Computed values

Ra2UO3N in Immm | r²SCAN | occupation n_2p per N atom: 4.0 | barycentre of the filled part of the N 2p band referenced to the valence band edge E$_{v}$: -2.42 eV
Pt5CdSb in P4/mmm | r²SCAN | occupation n_5d per Pt atom: 9.1 | mean energy of the filled platinum 5d states measured from the Fermi level: -2.96 eV | occupation n_4d per Cd atom: 10 | mean energy of the filled cadmium 4d states measured from the Fermi level: -8.69 eV | occupation n_5s per Sb atom: 1.6 | mean energy of the filled antimony 5s states measured from the Fermi level: -10.49 eV
Mn$_{3}$RuPt$_{12}$ in P4/mmm, #123 | r²SCAN | occupation n_3d per Mn atom: 5.5 | mean energy of the filled manganese 3d states measured from the Fermi level: -2.87 eV | occupation n_4d per Ru atom: 7.0 | mean energy of the filled ruthenium 4d states measured from the Fermi level: -3.21 eV | occupation n_5d per Pt atom: 9.0 | mean energy of the filled platinum 5d states measured from the Fermi level: -3.50 eV
Ra4Ni3CoS8 in Amm2 | r²SCAN | occupation n_3d per Ni atom: 8.5 | mean energy of the filled nickel 3d states measured from the Fermi level: -2.85 eV | occupation n_3d per Co atom: 7.5 | mean energy of the filled cobalt 3d states measured from the Fermi level: -2.97 eV | occupation n_3p per S atom: 5.2 | mean energy of the filled sulfur 3p states measured from the Fermi level: -3.02 eV
TlAgRuF$_{6}$ in C2, #5 | r²SCAN | occupation n_4d per Ru atom: 5.6 | barycentre of the filled part of the Ru 4d band referenced to the valence band edge E$_{v}$: -4.03 eV | occupation n_2p per F atom: 5.6 | barycentre of the filled part of the F 2p band referenced to the valence band edge E$_{v}$: -4.97 eV
Na$_{2}$AgPaCl$_{8}$ in P2/m, #10 | r2SCAN+rVV10 | occupation n_4d per Ag atom: 9.8 | barycentre of the filled part of the Ag 4d band referenced to the valence band edge E$_{v}$: -1.85 eV | occupation n_6d per Pa atom: 2.5 | occupation n_5f per Pa atom: 1.6 | barycentre of the filled part of the Pa 5f band referenced to the valence band edge E$_{v}$: -3.19 eV | occupation n_3p per Cl atom: 5.4
Ta$_{2}$Fe$_{3}$Ir in P6$_{3}$/mmc, #194 | r²SCAN | occupation n_5d per Ta atom: 4.1 | mean energy of the filled tantalum 5d states measured from the Fermi level: -2.68 eV | occupation n_3d per Fe atom: 6.7 | mean energy of the filled iron 3d states measured from the Fermi level: -3.02 eV | occupation n_5d per Ir atom: 7.9 | mean energy of the filled iridium 5d states measured from the Fermi level: -4.13 eV
MnCoRhGe in F-43m, #216 | r²SCAN | occupation n_4s per Ge atom: 1.4 | mean energy of the filled germanium 4s states measured from the Fermi level: -10.04 eV | occupation n_4p per Ge atom: 3.1 | mean energy of the filled germanium 4p states measured from the Fermi level: -4.58 eV
CaCo2GeC in Cmcm | r²SCAN | occupation n_2p per C atom: 3.3 | mean energy of the filled carbon 2p states measured from the Fermi level: -3.94 eV
Ba$_{6}$Bi$_{2}$P in P2$_{1}$/c, #14 | r2SCAN+rVV10 | occupation n_5p per Ba atom: 6.0 | mean energy of the filled barium 5p states measured from the Fermi level: -14.43 eV | occupation n_6s per Bi atom: 1.9 | mean energy of the filled bismuth 6s states measured from the Fermi level: -10.35 eV | occupation n_6p per Bi atom: 4.9 | mean energy of the filled bismuth 6p states measured from the Fermi level: -1.87 eV
Mg2InSbN4 in Pmn21 | r²SCAN | occupation n_5s per In atom: 0.8 | barycentre of the filled part of the In 5s band referenced to the valence band edge E$_{v}$: -5.94 eV | occupation n_5p per In atom: 1.0 | barycentre of the filled part of the In 5p band referenced to the valence band edge E$_{v}$: -2.58 eV | occupation n_5s per Sb atom: 1.1 | barycentre of the filled part of the Sb 5s band referenced to the valence band edge E$_{v}$: -10.21 eV
ZrSnSe3S in Pmn21 | r2SCAN+rVV10 | occupation n_4d per Zr atom: 2.5 | occupation n_5s per Sn atom: 1.2 | barycentre of the filled part of the Sn 5s band referenced to the valence band edge E$_{v}$: -7.76 eV | occupation n_5p per Sn atom: 2.0 | occupation n_4p per Se atom: 4.5 | barycentre of the filled part of the Se 4p band referenced to the valence band edge E$_{v}$: -2.14 eV
Nd$_{3}$Ga in Pm-3m, #221 | r²SCAN | occupation n_5d per Nd atom: 2.3 | mean energy of the filled neodymium 5d states measured from the Fermi level: -1.13 eV | occupation n_4s per Ga atom: 1.2 | mean energy of the filled gallium 4s states measured from the Fermi level: -5.78 eV | occupation n_4p per Ga atom: 2.3 | mean energy of the filled gallium 4p states measured from the Fermi level: -1.34 eV
(NH$_{4}$)$_{2}$PaF$_{7}$ (ammonium heptafluoroprotactinate) in P2$_{1}$/c, #14 | r2SCAN+rVV10 | occupation n_5f per Pa atom: 1.2 | barycentre of the filled part of the Pa 5f band referenced to the valence band edge E$_{v}$: -1.66 eV | occupation n_2p per F atom: 5.5 | barycentre of the filled part of the F 2p band referenced to the valence band edge E$_{v}$: -1.36 eV
La$_{2}$Ni$_{4}$GaSn$_{3}$ in P-4m2, #115 | r²SCAN | occupation n_4s per Ga atom: 1.3 | mean energy of the filled gallium 4s states measured from the Fermi level: -6.23 eV | occupation n_4p per Ga atom: 2.2 | mean energy of the filled gallium 4p states measured from the Fermi level: -2.77 eV | occupation n_5s per Sn atom: 1.4 | mean energy of the filled tin 5s states measured from the Fermi level: -7.72 eV
Ba$_{2}$Ni$_{2}$Cu in R-3m, #166 | r2SCAN+rVV10 | occupation n_5p per Ba atom: 6.0 | mean energy of the filled barium 5p states measured from the Fermi level: -14.33 eV | occupation n_3d per Ni atom: 9.0 | mean energy of the filled nickel 3d states measured from the Fermi level: -1.76 eV | occupation n_3d per Cu atom: 9.8 | mean energy of the filled copper 3d states measured from the Fermi level: -3.13 eV